Computed values

YScInN$_3$ (Imm2, #44) by SCAN (remark: doubtful: it includes the strain energy of another functional's geometry) -> formation energy from the elements -1.35 eV/atom
AlGaSSe$_2$ (Cc, #9) by DFT-r2SCAN -> formation energy from the elements -0.88 eV/atom
ordered Mg$_{0.5}$Hg$_{0.25}$Zn$_{0.25}$Se$_{0.25}$Te$_{0.75}$ (Cm, #8) by DFT (LDA) (remark: doubtful: it includes the strain energy of another functional's geometry) -> formation energy from the elements -0.57 eV/atom
Cs4H4S2TeSe (Cm) by BLYP (remark: doubtful: it includes the strain energy of another functional's geometry) -> formation energy from the elements -0.75 eV/atom
AgSbSn (Amm2, #38) by OFR2 (remark: doubtful: it includes the strain energy of another functional's geometry) -> formation energy from the elements 0.13 eV/atom
In2GeTe4 (C2/m) by DFT-PBEsol -> formation energy from the elements -0.18 eV/atom
AuAgSn (Imm2, #44) by DFT (LDA) -> formation energy from the elements -0.07 eV/atom
LiBiTi$_2$O$_6$ (Pmm2, #25) by SevenNet-l3i5 (machine-learned potential) -> formation energy from the elements -2.46 eV/atom
Na$_2$MgCl$_4$ (Cmmm, #65) by DFT-PBEsol -> formation energy from the elements -1.89 eV/atom
Ba$_3$Hf$_2$TiO$_9$ (P-3m1, #164) by SevenNet-0 (machine-learned potential) -> formation energy from the elements -3.32 eV/atom
GaAl$_2$N$_3$ (Imm2, #44) by DFT-PBEsol -> formation energy from the elements -1.16 eV/atom
β-boron oxide (Cmc2$_1$, #36) by r2SCAN+D3(BJ) -> formation energy from the elements -2.55 eV/atom [lab value: B2O3 (phase not stated): formation enthalpy -1273.5 kJ/mol, or -2.6398 eV/atom (298.15 K)]
Sr4Zr3PbO12 (P-1) by mBEEF (remark: doubtful: it includes the strain energy of another functional's geometry) -> formation energy from the elements -3.19 eV/atom
CoPd$_2$Si$_6$ (P-3m1, #164) by TM -> formation energy from the elements -0.34 eV/atom
Cd3HgSe2STe (Cm) by AM05 -> formation energy from the elements -0.44 eV/atom
RbYTe$_2$ (P-3m1, #164) by MACE-MPA-0 (machine-learned potential) -> formation energy from the elements -1.41 eV/atom